Simulation summary

perovskite YTiO3 [Pnma, no. 62], neutral missing O atom (v(O)), site 8d at 0.19 0.56 0.69, O-rich / r2SCAN+U / E_f: 6.73 eV
MgZnMnF6 [P-31c, no. 163], (10-11) surface plane, terminated by F over F and Zn, from the bulk band edges / r2SCAN+U / valence band maximum below the vacuum level: 6.68 eV
BaBiSbO6 [P-31c, no. 163], K replacing Ba (K(Ba)) / r2SCAN with HSE06 band edges / full width at half maximum of the emission band at room temperature for electron capture at charge 0: 0.62 eV
rock-salt LuSe [Fm-3m, no. 225], (110) surface plane, terminated by half a layer of LuSe over LuSe / r2SCAN / surface energy: 0.78 J/m2
LaAlSi2 [P-3m1, no. 164], (10-12) surface plane, terminated by Al over LaSi2 / r2SCAN / surface energy: 0.78 J/m2
Ba2Bi2O5 [P21/c], Ba vacancy, in the growth that favours it most / r2SCAN with HSE06 band edges / formation energy (charge -2, Fermi level at VBM): 3.90 eV
BiZn2VO6 [P-1, no. 2], Sn replacing Bi (Sn(Bi)) / r2SCAN with HSE06 band edges (remark: further charges may be stable) / (+/−) thermodynamic transition level above the valence band edge: 2.32 eV / (+/−) thermodynamic transition level below the conduction band edge: 1.73 eV
La3MoN5 [I4/mcm, no. 140], (100) surface plane, terminated by La over 2 N, from the bulk band edges / r2SCAN / valence band maximum below the vacuum level: 1.86 eV
marcasite FeTe2 [Pnnm], Fe vacancy, in the growth that favours it most / r2SCAN with HSE06 band edges (remark: further charges may be stable) / formation energy with the Fermi level at midgap: 0.66 eV
SrAs2O6 [P-31m, no. 162], interstitial Sr (Sr(i)), in the growth that favours it most / r2SCAN with HSE06 band edges (remark: further charges may be stable) / formation energy with the Fermi level at midgap: 3.81 eV
Sc3MoO6 [R-3, no. 148], (11-23) surface plane, terminated by half a layer of O over half a layer of Mo, half a layer of O and O / r2SCAN+U / outward shift δz of outer O atoms with respect to mid-slab: -0.28 Å
YRhIr [Imma, no. 74], (001) surface plane, terminated by 2 Rh over Y / r2SCAN / work function Φ: 4.18 eV
Sr2Al6O11 [Pnnm], Al and Sr on each other's sites, charge: 0 / r2SCAN (remark: ends as another defect, in which an exchanged atom lies far from the site that it was given) / energy cost of swapping two nearby atoms: 5.80 eV
SrZn2As2 [P-3m1, no. 164], (10-12) surface plane, terminated by half a layer of Sr over Zn / r2SCAN / surface energy: 0.69 J/m2
Dy2O3 [Ia-3], As on O's site / HSE06 (remark: further charges may be stable; 4f levels left out) / (3+/+) thermodynamic transition level above the valence band edge: 2.08 eV / (3+/+) thermodynamic transition level below the conduction band edge: 3.40 eV / (+/−) thermodynamic transition level above the valence band edge: 3.44 eV / (+/−) thermodynamic transition level below the conduction band edge: 2.05 eV
Mg2SnGeP4 [I-4], Al on Ge's site, in the growth that favours it most / r2SCAN with HSE06 band edges (remark: further charges may be stable) / formation energy (charge +1, Fermi level at VBM): 1.67 eV / formation energy (charge 0, Fermi level at VBM): 1.31 eV / formation energy (charge -1, Fermi level at VBM): 1.50 eV